[HSE06-D3//r2SCAN+rVV10] Hf(NMe2)4 adsorbed on bare anatase TiO2(001), coverage 0.78 per nm², reacted: split into HfC6H18N3 (on O and Ti) and C2H6N (on Ti), 1 Hf-N bond opened (remark: not checked against measurements; the real surface's reconstruction is left out; the surface is metastable, as it has a lower form; other products may be lower): reactive adsorption energy from the gas (negative if exothermic) = -5.53 eV
[r2SCAN] C_Si–H complex near the SiO2/4H-SiC(11-20) interface, 2.3 Å into the 4H-SiC from interface 1 (remark: one site in one model; the same calculation in HSE06 missed its lab check): transition level above valence band of 4H-SiC (0/-1) = 2.36 eV
[PBEsol on HSE06 geometries] 4H-silicon carbide, Sc–F defect pair (ScSi–FC), 4H polytype, charge +1, spin 1/2, on the hexagonal site of C and the quasi-cubic site of Si, about Cs symmetry: net spin on all the C atoms = 0.26 electrons, net spin on all the F atoms = 0.10 electrons, net spin on all the Sc atoms = 0.10 electrons, net spin on all the Si atoms = 0.54 electrons
[r2SCAN+rVV10//rev-vdW-DF2] reaction Me-amd* → CH3NC(CH2)NCH3* + H* on Al/Cu-terminated θ-CuAl2(101), Me-amd: N,N'-dimethylacetamidinate (remark: not checked against measurements): reaction energy (each species adsorbed separately) = 0.50 eV
[r2SCAN on r2SCAN+rVV10 geometries] pristine tantalum (110) substrate, In atom (in CH3In; bonded to C, and to 3 Ta of the surface) of reacted InMe3 (split into CH3In (on Ta) and 2 × CH3 (on Ta)), coverage 0.81 per nm² (remark: other products may be lower): Bader charge of In (ground state) = 0.18 e, Bader charge of In (with the core hole, counting its charge) = -0.03 e, adsorbate's gain of Bader electrons with the core hole (which overstates the charge transfer) = 1.18
[rev-vdW-DF2] reaction Co(iPr-dad)2* → Co(CH3CH(CH3)NCHCNCH(CH3)CH3)(iPr-dad)* + H* on Co/Si-terminated CoSi(100) precovered with 2.6 CH3 per nm², 1.56 nm² cell, iPr-dad: 1,4-diisopropyl-1,4-diazabutadiene (remark: this method missed its lab check on clean surfaces' barriers): energy of the transition state less that on the clean surface, both relative to the gas = 0.29 eV
[r2SCAN] Mn substituting for Si at the tetragonal MoSi2(110)/N-terminated TiN(111) coincidence interface, one solute atom per 0.71 nm², matched at 4:9 surface cells, rotated by 0.1°, TiN strained by 0.9% and 0.6% (remark: not checked against measurements; an idealized interface, with no sites tried inside the TiN; the host has moments that may be an artifact; the fracture surfaces are metastable): free-surface segregation energy from a substitutional site in bulk MoSi2 (negative if bound) (solute on the TiN fracture surface) = -2.08 eV
[rev-vdW-DF2] the reaction CH3OH* → CH3* + OH* on Mo(321) precovered with 1.2 C6H6 per nm², 1.67 nm² cell (remark: this method missed its lab check on clean surfaces' barriers; any barrier to entering the layer is left out): energy of the transition state relative to the gas-phase reactant = -0.19 eV
[HSE06] wurtzite gallium nitride, vacancy–P defect pair (VGa–PN), net spin 1 μB at charge -2 and 0 μB at charge -3 (remark: the same atoms are lower as another defect; such energies were too low in their lab check): vertical photoionization energy (electron release from charge -3) = 0.81 eV, vertical emission energy if radiative (hole capture at charge -3) = 2.40 eV
[r2SCAN+rVV10] HfF4(-111) facet, reaction HfH* + F* + H2(g) → HfH2* + HF(g) at a top Hf atom (originally bonded to 6 F), 1.78 nm² cell (remark: not checked against measurements): reaction energy of the ligand's uptake = 2.16 eV
[PBEsol on r2SCAN+rVV10 geometries] short-circuited stack of SrO-terminated SrRuO3(001) bottom electrode, tetragonal P4mm PbTiO3 (001) film and Pt(001) top electrode, 17 cation planes thick, ending in TiO2, cubic perovskite SrRuO3 and fcc Pt strained to fit the film, abrupt single-domain model, polarized away from the top interface (remark: not checked against measurements; carriers spilled into the film in r2SCAN+rVV10, so barriers and fields reflect a pinned band edge, not the interface): out-of-plane electric field in the film (negative if it opposes the polarization) = -2.7 MV/cm
[r2SCAN+rVV10//rev-vdW-DF2] AlH(CH3)2* → AlH(CH3)* + CH3* on Cl-precovered (8.6 nm⁻²) Al/Sc-terminated Al3Sc(111), 1.16 nm² cell (remark: the same calculation in rev-vdW-DF2 missed its lab check on clean surfaces' barriers; it binds differently on the clean surface): energy of the transition state less that on the clean surface, both relative to the gas = 1.00 eV
[r2SCAN+rVV10] InGaZnO4 (amorphous, surface OH: 6.9 nm⁻²), band of the O-H stretch of weakly hydrogen-bonded OH bonded to Ga (one mode per cell) at the reacting site after the step O-ZrCl3* + H2O → O-ZrCl2(OH)* + HCl (earlier: ZrCl4 binds at O-H and loses Cl as HCl), 1.2 nm² cell (remark: one small patch, and a learned potential made the glass; other bonds also changed, which the equation doesn't show; the product may have lower forms): mean length of the stretching bonds = 0.967 Å, Cartesian force constant between the bond's two atoms (along the bond) = 47.9 eV/Å², hydrogen-bond length from H to O = 2.50 Å
[r2SCAN+rVV10] polar orthorhombic (Pca21) HfO2 with Sr on 6.25% of the cation sites and Mo on 6.25% of the cation sites, stress-free, one quasi-random Hf28Sr2Mo2O64 cell: density = 9.845 g/cm³, effective polar phonon frequency = 283 cm-1
[HSE06] β-silicon nitride in P63/m, substitutional Re on the Si site (ReSi), charge +1, spin 1, about Cs symmetry, nucleus: Si with 4 N at 1.71 to 1.76 Å, 2.93 Å from the atom with the most spin (remark: the isotropic part lacks core polarization): principal ²⁹Si hyperfine value (smallest in size) = -19.5 MHz, principal ²⁹Si hyperfine value (middle in size) = -20.0 MHz, principal ²⁹Si hyperfine value (largest in size) = -23.8 MHz
[rev-vdW-DF2] subsurface interstitial H under the ferromagnetic Ni(111) surface, the most weakly bound atom of an adsorbed layer of 14.7 H atoms/nm² (7 per cell), with the others left on the surface, most stable site up to 2.15 Å deep: height of H above the clean surface's top atoms = -0.88 Å, distance from H to the nearest Ni = 1.74 Å, distance from H to the nearest other H of the layer = 2.40 Å, Bader charge of H = -0.17 e, change in the slab's magnetic moment = -3.7 μB
[DD-PBE0 on HSE06 geometries] hexagonal La2O3 in P-3m1, Hf on La's site next to Y on La's site, charge 0, spin 1/2, about C1 symmetry, nucleus: La with 7 O at 2.34 to 2.67 Å, 6.59 Å from the atom with the most spin: net spin on the atom (in its Voronoi cell) = 0.005 electrons
[r2SCAN on r2SCAN+rVV10 geometries] pristine palladium (111) substrate, surface Pd atom (bonded to 9 Pd, and to 2 C of the adsorbate; 0.1 Å above the adsorbate-free surface's top heavy atom) beside intact adsorbed acetylacetone (enol), coverage 0.95 per nm²: Bader charge of Pd (ground state) = 0.06 e, Bader charge of Pd (with the core hole, counting its charge) = 0.23 e
[r2SCAN] am-Ga2O3, O atom (bonded to 3 Ga; 3.60 Å from the defect) at an O vacancy (charge +2; the missing O was bonded to 3 Ga; nearest metals Ga at 2.1 Å, Ga at 2.1 Å, Ga at 2.2 Å, Ga at 3.1 Å and Ga at 3.1 Å) (remark: such values missed their lab check; a learned potential made the glass): quadrupole coupling C_Q of ¹⁷O = 3.87 MHz, field-gradient asymmetry η = 0.62
[r2SCAN-D4//ωB97X-D3(BJ)] gas-phase ion-pair formation e⁻ + Mo(vtms)(CO)4 → Mo(vtms)(CO)3⁻ (rearranged) + CO⁺ + e⁻, vtms: vinyltrimethylsilane (remark: not checked against measurements; a structure keeps a stray imaginary mode): thermochemical threshold energy at 0 K = 13.73 eV
[RPBE//rev-vdW-DF2] Ni(Me-amd)2 adsorbed on Ni/Si-terminated NiSi(010) (axes b < a < c), Me-amd: N,N'-dimethylacetamidinate (remark: the same calculation in rev-vdW-DF2 missed its lab check on binding energies; the surface itself rearranges; some starts fell apart, so it may be short-lived; may include a sideways shift of the top layer, which this method favours): harmonic free energy of adsorption at 10 Pa (200 °C) = -1.10 eV, harmonic free energy of adsorption at 10 Pa (300 °C) = -0.74 eV, harmonic free energy of adsorption at 10 Pa (400 °C) = -0.38 eV
[PBEsol] trigonal Ta2N (ditantalum nitride) in P-3m1, random substitution of nitrogen by fluorine, 12.1 per 100 lattice sites, or 36% of the N sites (remark: the lattice partly rebuilt itself on relaxing; a cell changed shape, which a film might not allow): density = 15.1 g/cm³, volume change from the perfect crystal with as many sites (uncertain by 0.5 points or more) = 4.8 %
[PBEsol] Ir(111) surface with a (2×2) overlayer of O in fcc hollows at 0.25 ML coverage, band of the Ir-H stretch of IrH bonded to 9 Ir (one mode per cell) at the reacting site after the step Pt(MeCp)Me3 → C9H15Pt* + H* (Pt(MeCp)Me3 dissociates at a C-H bond of the ring's methyl), 1.0 nm² cell (remark: not checked against measurements; the product may have lower forms): infrared intensity (per cell, field normal to the surface) = 0.5 km/mol
[r2SCAN+rVV10] lone Ti adatom on stepped Au(111) at the B step (triangular microfacet) (remark: this method missed its lab check on metal adatoms; a lower site may have been missed; one such structure, met by chance): adsorption energy from the free atom, once it has entered or rearranged the surface = -5.185 eV